First-principles data

With r2SCAN, we obtain for ZnTe–CdTe alloy (10% CdTe) doped with P to 10^17.05 cm⁻³, grown at 750 °C, anion share 0 and a hydrogen partial pressure of 10^0 bar, with a post-growth anneal at 400 °C (remark: an upper limit) a decimal logarithm of the compensation charge density in cm⁻³ of 12. With r2SCAN+rVV10, we obtain for SrBe2S3 [Cmcm] a magnetic moment per atom of 0.00 μ_B/atom. With r2SCAN+rVV10, we obtain for SrMgP2O7 [P21, monoclinic] a formation energy of -2.91 eV per atom. Calculations on cubic perovskite CsPbF3(100) with DFT-r2SCAN yield a surface energy per unit area of 0.13 J m-2.